Computed values

Crystal & Symmetry & Case & Functional & Result \\
\hline
Hf$_{2}$TaTe$_{6}$ & #12 & free-standing 2D crystal, 2-layer & r²SCAN+D3(BJ) & cleavage energy E$_{cl}$ 0.37 J m⁻² \\
trigonal Rb2LiTiCl6 & P-3m1 & - & r2SCAN & magnetic moment 0.10 μB/atom \\